Calculated properties

## Pt6PdSn (P4/mmm)
MS-B86bl results
mean density of states in a window of roughly ±0.4 eV centred on E_F: 0.989 states/eV per atom

## ordered NbAs0.25P0.75 (Pm), neutral P monovacancy (site 3 of 6), 32-atom cell, chemical potentials of the pure elements
vdW-DF2 results
remark: doubtful: it includes the strain energy of another functional's geometry
ΔE_f: 3.2 eV

## MgGdAg(10-10) surface (P-62m), 13.2 Å thick film
DFT-PBEsol results
remark: not the ground state
mean density of states in a window of roughly ±0.2 eV centred on E_F: 1.862 states/eV per atom
degree of spin polarisation around E_F: -41.92 %

## Hf2TaMoSi2 (Pmc21), neutral native Ta interstitial, 24-atom supercell
DFT-PBEsol results
mean density of states in a window of roughly ±0.4 eV centred on E_F: 0.380 states/eV per atom

## rhombohedral LaGaO3 (R-3c), Br substituting for O, 1 in 18
DFT-r2SCAN results
remark: doubtful: it relaxed to a cell whose proportions differ from the given one's by over 8%
substitution energy E_sub: 6.4 eV

## La2Ni4GaSi3 (P-4m2)
DFT-PBEsol results
mean density of states in a window of roughly ±0.4 eV centred on E_F: 0.703 states/eV per atom

## Sr2Pt3NiAl4 (P-4m2), neutral Al vacancy (site 2 of 3), 30-atom cell, from the pure elements
SevenNet-0 (machine-learned potential) results
ΔE_f: 1.9 eV

## TiVMo2N4 (P-6m2), (11-20) surface, 7.0 Å film
r2SCAN+SOC results
mean density of states in a window of roughly ±0.2 eV centred on E_F: 0.530 states/eV per atom

## Ca2AuCuP2 (P-6m2), neutral antisite Au on the Ca sublattice, 24-atom supercell
DFT-r2SCAN results
average nearest-neighbor outward relaxation at the defect site: 0.027 Å
maximum host-atom displacement: 0.231 Å

## WCl4 (C2/m)
r2SCAN+D3(BJ) results
volume: 23 Å³ per atom

## CaF2-type PtAl2, W atom occupying a Pt lattice site, on 1 of 8 sublattice sites
TM results
substitution energy E_sub: 4.8 eV

## ordered In0.5Ga1.5NSb(11-20) surface (R3m), 9.5 Å thick film
DFT-HSE06 results
computed minimum direct band gap: 0.294 eV

## SC16 GaAs
PET-OMat-S (machine-learned potential) results
E_form: -0.2 eV atom⁻¹
expt.: GaAs (F-43m): formation enthalpy = -17 kcal/mol, or -0.369 eV/atom (298 K)

## YBiSe (P4/nmm), (100) surface, 6.3 Å film
DFT-PBEsol results
remark: doubtful
mean density of states in a window of roughly ±0.2 eV centred on E_F: 0.746 states/eV per atom

## Zr2CoNiPd2Ge3 (Amm2)
DFT-PBEsol results
remark: doubtful: the cell and its end members may not have kept one structure
ΔH_mix relative to Zr2CoPd3Ge3 (Amm2) and Zr2CoNi3Ge3 (Amm2): 11.89 meV atom⁻¹

## CoSeS (P3m1), two-dimensional crystal, N = 3 layers
DFT-HSE06 results
mean density of states in a window of roughly ±0.2 eV centred on E_F: 0.364 states/eV per atom

## TiNb3Al12 (Im-3m)
DFT-PBEsol results
E_form: -0.3 eV atom⁻¹

## MgPtGa3 (I4mm), Li atom occupying a Mg lattice site, 11.1% Li substitution
optB88-vdW results
mean density of states in a window of roughly ±0.4 eV centred on E_F: 0.337 states/eV per atom

## Ba8La (I4/mmm), neutral Ba monovacancy (next to 11 Ba and 1 La), 27-atom supercell
DFT-HSE06 results
mean density of states in a window of roughly ±0.4 eV centred on E_F: 1.536 states/eV per atom

## Ti3MoCo2, (101) surface slab, parent-cubic {310} orientation, thickness of about 9 Å, with replacement of the outermost cobalt by rhodium
DFT-PBEsol results
mean nearest-neighbor separation: 2.513 Å
vertical distance between the top and bottom atoms: 7.377 Å
minimum distance d_min from a substitution site to any atom in the rest of the slab: 2.458 Å

## In3SbTe2(100) surface (Immm), 8.6 Å thick film
r2SCAN+SOC results
remark: doubtful: it includes the strain energy of another functional's geometry
γ_surf: 0.4 J m-2

## Sr3Pd7Al2 (R-3m)
DFT-r2SCAN results
E_form: -0.8 eV atom⁻¹

## MgCu6Zn6 (P6/mmm)
DFT-r2SCAN results
mean density of states in a window of roughly ±0.4 eV centred on E_F: 0.265 states/eV per atom

## PdNi3Ga3Al (R3)
BEEF-vdW results
mean density of states in a window of roughly ±0.4 eV centred on E_F: 0.359 states/eV per atom